Calculated properties

## amorphous InGaZnO4 of low density (4.75 g/cm³), O atom (bonded to 2 In and 1 Zn; 3.29 Å from the defect) at an O vacancy holding two H (charge 0; as two H on metals; the missing O was bonded to 2 In, 1 Ga and 1 Zn; nearest metals Zn at 2.0 Å, Ga at 2.4 Å, In at 2.5 Å, In at 2.5 Å and Ga at 3.3 Å)
HSE06 on r²SCAN geometries results
remark: such values missed their lab check; a learned potential made the glass
NQCC C_Q for ¹⁷O: 5.20 MHz